the fifth intermediate in the aqueous cleavage of the Si-N bond of Si(OSiH3)(NH2)2-NHSiH3 (a cluster model of silicon oxynitride) by HF with H3O⁺, 3 further explicit waters, etchant at 1 mol/L, its parts already together, associative path; at this point: adduct by ωB97M-V/SMD//B3LYP-D4 → bond order (Wiberg) of the Si–N linkage to the departing fragment 0.47, net atomic charge of the silicon centre from intrinsic atomic orbitals 1.81 e, intrinsic atomic orbital (IAO) charge of the departing nitrogen -0.94 e, Wiberg bond order (WBO) of the new silicon–fluorine bond 0.51
second transition state in the aqueous cleavage of the Si-N bond of SiH3-NHSiH3 (a cluster model of hydrogen-rich nitride or polysilazane) by HF with H3O⁺, 3 further explicit waters, etchant at 1 mol/L, its parts already together, associative path; at this point: Si-N breaks by ωB97M-V/SMD//B3LYP-D4 → bond order (Wiberg) of the Si–N linkage to the departing fragment 0.08, net atomic charge of the silicon centre from intrinsic atomic orbitals 1.06 e, intrinsic atomic orbital (IAO) charge of the departing nitrogen -1.01 e
transition state 1 of the Si(NH2)3-NHCH3 + OH⁻ reaction in water (Si–N scission, cluster model of SiCN), 3 further explicit waters, etchant at 1 mol/L, associative path; at this point: Si-O forms by ωB97M-V/SMD//B3LYP-D4 → bond order (Wiberg) of the Si–N linkage to the departing fragment 0.69, net atomic charge of the silicon centre from intrinsic atomic orbitals 1.70 e, intrinsic atomic orbital (IAO) charge of the departing nitrogen -0.84 e, Wiberg index of the developing Si···O bond 0.17
second intermediate in the aqueous cleavage of the Si-N bond of SiF3-N(SiH3)2 (a cluster model of silicon nitride) by HF with H3O⁺, 3 further explicit waters, etchant at 1 mol/L, its parts already together, associative path; at this point: adduct by ωB97M-V/SMD//B3LYP-D4 → bond order (Wiberg) of the Si–N linkage to the departing fragment 0.47, net atomic charge of the silicon centre from intrinsic atomic orbitals 2.05 e, intrinsic atomic orbital (IAO) charge of the departing nitrogen -1.11 e
the second intermediate in the aqueous cleavage of the Si-N bond of SiF3-NH2 (a cluster model of silicon nitride) by HF with H3O⁺, 3 further explicit waters, etchant at 1 mol/L, its parts already together, associative path; at this point: adduct by ωB97M-V/SMD//B3LYP-D4 → bond order (Wiberg) of the Si–N linkage to the departing fragment 0.46, net atomic charge of the silicon centre from intrinsic atomic orbitals 2.00 e, intrinsic atomic orbital (IAO) charge of the departing nitrogen -0.77 e, Wiberg bond order (WBO) of the new silicon–oxygen bond 0.39
second intermediate that forms as HF cleaves the Si–N bond of an aqueous SiF3-NHSiH3 cluster representing silicon nitride, 3 further explicit waters, etchant at 1 mol/L, associative path; at this point: adduct by ωB97M-V/SMD//B3LYP-D4 → bond order (Wiberg) of the Si–N linkage to the departing fragment 0.48, net atomic charge of the silicon centre from intrinsic atomic orbitals 2.06 e, intrinsic atomic orbital (IAO) charge of the departing nitrogen -0.97 e
second transition state (TS2) for breaking the Si-N bond of the Si3N4 model cluster Si(NH2)2F-NH2 with HF in water, 3 further explicit waters, etchant at 1 mol/L, associative path; at this point: Si-N breaks by ωB97M-V/SMD//B3LYP-D4 → bond order (Wiberg) of the Si–N linkage to the departing fragment 0.05, net atomic charge of the silicon centre from intrinsic atomic orbitals 1.96 e, intrinsic atomic orbital (IAO) charge of the departing nitrogen -0.87 e
first transition state in the aqueous cleavage of the Si-N bond of Si(NH2)3-N(SiH3)2 (a cluster model of silicon nitride) by HF with acetic acid, 3 further explicit waters, etchant at 1 mol/L, its parts already together, associative path; at this point: Si-F forms by ωB97M-V/SMD//B3LYP-D4 → bond order (Wiberg) of the Si–N linkage to the departing fragment 0.69, net atomic charge of the silicon centre from intrinsic atomic orbitals 1.73 e, intrinsic atomic orbital (IAO) charge of the departing nitrogen -1.33 e, Wiberg index of the developing Si···F bond 0.19
second activated complex formed when an aqueous OH⁻ ion cleaves the silicon–nitrogen bond of the SiCN model compound Si(CH3)2(NH2)-NHSiH3, 3 further explicit waters, etchant at 1 mol/L, associative path; at this point: Si-N breaks and H transfer by ωB97M-V/SMD//B3LYP-D4 → bond order (Wiberg) of the Si–N linkage to the departing fragment 0.39, net atomic charge of the silicon centre from intrinsic atomic orbitals 1.57 e, intrinsic atomic orbital (IAO) charge of the departing nitrogen -1.05 e
second transition state in the aqueous cleavage of the Si-N bond of SiF-NH at a corner of the cage Si4(NH)6, whose other corners bear H (a cluster model of silicon nitride) by OH⁻, 3 further explicit waters, etchant at 1 mol/L, associative path; at this point: H transfer by ωB97M-V/SMD//B3LYP-D4 → bond order (Wiberg) of the Si–N linkage to the departing fragment 0.50, net atomic charge of the silicon centre from intrinsic atomic orbitals 1.78 e, intrinsic atomic orbital (IAO) charge of the departing nitrogen -1.07 e
the first transition state in the aqueous cleavage of the Si-N bond of Si(NHSiH3)2F-NHSiH3 (a cluster model of silicon nitride) by water (helped by NH3), 3 further explicit waters, etchant at 1 mol/L, associative path; at this point: Si-O forms and H transfer by ωB97M-V/SMD//B3LYP-D4 → bond order (Wiberg) of the Si–N linkage to the departing fragment 0.78, net atomic charge of the silicon centre from intrinsic atomic orbitals 1.81 e, intrinsic atomic orbital (IAO) charge of the departing nitrogen -1.19 e, Wiberg index of the developing Si···O bond 0.13
the first intermediate in the aqueous cleavage of the Si-N bond of Si(OSi(OH)3)(OH)2-NHSiH3 (a cluster model of nitride with silica on it) by OH⁻, 3 further explicit waters, etchant at 1 mol/L, associative path; at this point: adduct by ωB97M-V/SMD//B3LYP-D4 → bond order (Wiberg) of the Si–N linkage to the departing fragment 0.70, net atomic charge of the silicon centre from intrinsic atomic orbitals 1.82 e, intrinsic atomic orbital (IAO) charge of the departing nitrogen -1.17 e
fifth transition state in the aqueous cleavage of the Si-N bond of Si(NH2)3-NHSiH3 (a cluster model of silicon nitride) by HF with HCl, 3 further explicit waters, etchant at 1 mol/L, its parts already together, associative path; at this point: H transfer by ωB97M-V/SMD//B3LYP-D4 → bond order (Wiberg) of the Si–N linkage to the departing fragment 0.46, net atomic charge of the silicon centre from intrinsic atomic orbitals 1.77 e, intrinsic atomic orbital (IAO) charge of the departing nitrogen -0.94 e
intermediate in the aqueous cleavage of the Si-N bond of Si(NHSiH3)3-NH2 (a cluster model of silicon nitride) by water (helped by NH4⁺), 3 further explicit waters, etchant at 1 mol/L, associative path; at this point: adduct by ωB97M-V/SMD//B3LYP-D4 → bond order (Wiberg) of the Si–N linkage to the departing fragment 0.40, net atomic charge of the silicon centre from intrinsic atomic orbitals 1.71 e, intrinsic atomic orbital (IAO) charge of the departing nitrogen -0.77 e, Wiberg bond order (WBO) of the new silicon–oxygen bond 0.53
the second intermediate in the aqueous cleavage of the Si-N bond of SiCl(OH)2-NHSiH3 (a cluster model of nitride with leftover Cl) by HF, 3 further explicit waters, etchant at 1 mol/L, associative path; at this point: adduct by ωB97M-V/SMD//B3LYP-D4 → bond order (Wiberg) of the Si–N linkage to the departing fragment 0.43, net atomic charge of the silicon centre from intrinsic atomic orbitals 1.79 e, intrinsic atomic orbital (IAO) charge of the departing nitrogen -0.94 e, Wiberg bond order (WBO) of the new silicon–fluorine bond 0.59
fifth transition state in the aqueous cleavage of the Si-N bond of SiF3-NHSiH3 (a cluster model of silicon nitride) by NH2OH (by its O), 3 further explicit waters, etchant at 1 mol/L, associative path; at this point: H transfer by ωB97M-V/SMD//B3LYP-D4 → bond order (Wiberg) of the Si–N linkage to the departing fragment 0.42, net atomic charge of the silicon centre from intrinsic atomic orbitals 1.93 e, intrinsic atomic orbital (IAO) charge of the departing nitrogen -0.94 e